Computed values

CoNiAgAl3 (space group I4/mmm) | r²SCAN | ΔH_f -0.4 eV per atom
Al₂LaSi₂ (space group P4/mmm, #123) | PET-OMAD-S (machine-learned potential) | ΔH_f -0.4 eV per atom
C₄O₆ (space group P2₁/c, #14) | r²SCAN+D3(BJ) (remark: doubtful: it includes the strain energy of another functional's geometry) | ΔH_f -0.7 eV per atom
Ta₂Rh₂GaAl (space group P6̄m2, #187) | optPBE-vdW | ΔH_f -0.5 eV per atom
PtNi₃ (space group I4/mmm, #139) | r²SCAN | ΔH_f -0.1 eV per atom
L10 MnPd (space group P4/mmm) | LDA (remark: doubtful: it includes the strain energy of another functional's geometry) | ΔH_f 0.1 eV per atom
Cs2CuIrBr6 (space group Fm-3m) | MACE-MPA-0 (machine-learned potential) | ΔH_f -1.0 eV per atom
Mn₄PAs₃ (space group Pm, #6) | HSE06 (remark: doubtful: it includes the strain energy of another functional's geometry) | ΔH_f 0.1 eV per atom
AuMnS2 (space group P2/c) | r²SCAN (remark: doubtful: it relaxed to a cell whose proportions differ from the given one's by over 8%) | ΔH_f -0.6 eV per atom
CuCoPtPd (space group Pmmm, #47) | PET-OMat-S (machine-learned potential) | ΔH_f 0.0 eV per atom
MgNi₂Zn₃Si₂ (space group P3m1, #156) | r²SCAN | ΔH_f -0.2 eV per atom
HgSnSeTe (space group Amm2) | MACE-MPA-0 (machine-learned potential) (remark: doubtful: it includes the strain energy of another functional's geometry) | ΔH_f -0.1 eV per atom
ZnSc₄As₄S (space group R3m, #160) | r²SCAN | ΔH_f -1.0 eV per atom
Mg₂Sc₂Au (space group I4/mmm, #139) | PET-OMat-S (machine-learned potential) | ΔH_f -0.3 eV per atom
Ti₃MoAl₂ (space group P3̄m1, #164) | LDA (remark: doubtful: it includes the strain energy of another functional's geometry) | ΔH_f -0.4 eV per atom
Ta2S5 (space group Cmmm) | SevenNet-l3i5 (machine-learned potential) | ΔH_f -0.7 eV per atom